DFT results

hexagonal lanthana (P3̄m1), Ti(La), net spin 1 μB at charge +2 and 0 μB at charge +1 / HISS + one-dimensional multiphonon theory with HSE06 coupling (remark: the host also self-traps holes; such values missed their lab check badly, and real capture can be far faster) / direct multiphonon capture cross-section at 300 K (hole capture at charge +1): 9.2e-17 cm²
α-quartz SiO2 (P3221), Al on Si's site next to Zr on Si's site, net spin 1 μB at charge 0 and 0 μB at charge -1 / DD-r²SCAN + one-dimensional multiphonon theory with HSE06 coupling (remark: the pair isn't bound at some charges; from an extrapolated curve; depends on where the coupling is taken; such values missed their lab check badly, and real capture can be far faster) / direct multiphonon capture cross-section at 300 K (hole capture at charge -1): 2.2e-17 cm²
InGaZnO4 (P2/m), Si on Ga's site next to interstitial F, with its cations ordered, net spin 1 μB at charge +1 and 0 μB at charge 0, in a metastable form at charge 0 / HSE06 + one-dimensional multiphonon theory (remark: the same atoms are lower as another defect; one vibration describes it poorly; from an extrapolated curve; such values missed their lab check badly, and real capture can be far faster) / direct multiphonon capture cross-section at 300 K (hole capture at charge 0): 1.1e-15 cm² / direct multiphonon capture cross-section at 150 K (hole capture at charge 0): 2.1e-16 cm² / direct multiphonon capture cross-section at 450 K (hole capture at charge 0): 2.2e-15 cm² / direct multiphonon capture coefficient at 300 K (hole capture at charge 0): 8.6e-09 cm³/s / activation energy of the capture cross-section near 300 K (hole capture at charge 0): 0.05 eV
wurtzite gallium(III) nitride (P6₃mc), Va(N)-As(N), net spin 0 μB at charge +3 and 1 μB at charge +2, in a metastable form at charge +2 / HISS + one-dimensional multiphonon theory with HSE06 coupling (remark: one charge is never the lowest (negative U); the repulsion is overstated; such values missed their lab check badly, and real capture can be far faster) / direct multiphonon capture cross-section at 300 K (hole capture at charge +2): 2.7e-19 cm²
monoclinic gallium(III) oxide, Va(O)-Ca(Ga), on the Ga site with 6 O neighbours at a mean 2.00 Å and the O site with 3 Ga neighbours at a mean 1.87 Å, net spin 1 μB at charge 0 and 0 μB at charge -1, in a metastable form at charge 0 / r²SCAN + one-dimensional multiphonon theory with HSE06 coupling (remark: one charge is never the lowest (negative U); the host also self-traps holes; from an extrapolated curve; other routes probably dominate; near or past the s-wave limit, so it only shows fast capture; such values missed their lab check badly, and real capture can be far faster) / direct multiphonon capture cross-section at 300 K (hole capture at charge -1): 2.5e-14 cm²
β-Si3N4 (P63/m), Al on Si's site next to Si on N's site, on the N site with 3 Si neighbours at a mean 1.73 Å, net spin 0 μB at charge 0 and 1 μB at charge -1, in a metastable form at charge -1 / HSE06 + one-dimensional multiphonon theory (remark: one charge is never the lowest (negative U); the pair isn't bound at some charges; near or past the s-wave limit, so it only shows fast capture; such values missed their lab check badly, and real capture can be far faster) / direct multiphonon capture cross-section at 300 K (electron capture at charge 0): 6.2e-14 cm² / direct multiphonon capture cross-section at 150 K (electron capture at charge 0): 8.7e-14 cm² / direct multiphonon capture cross-section at 450 K (electron capture at charge 0): 5e-14 cm² / direct multiphonon capture coefficient at 300 K (electron capture at charge 0): 8.5e-07 cm³/s / activation energy of the capture cross-section near 300 K (electron capture at charge 0): -0.01 eV
c-silicon, Zn(Si)-S(Si), net spin 1 μB at charge +1 and 0 μB at charge 0 / DD-r²SCAN + one-dimensional multiphonon theory with HSE06 coupling (remark: the carrier changes its orbital on the way; from an extrapolated curve; such values missed their lab check badly, and real capture can be far faster) / direct multiphonon capture cross-section at 300 K (hole capture at charge 0): 1.6e-14 cm²
rutile (titania), Os(Ti), net spin 0 μB at charge +4 and 1 μB at charge +3 / r²SCAN + one-dimensional multiphonon theory with HSE06 coupling (remark: an unsure charge correction; depends on the cell's size; the host also self-traps holes; other routes probably dominate; such values missed their lab check badly, and real capture can be far faster) / direct multiphonon capture cross-section at 300 K (hole capture at charge +3): 8e-20 cm²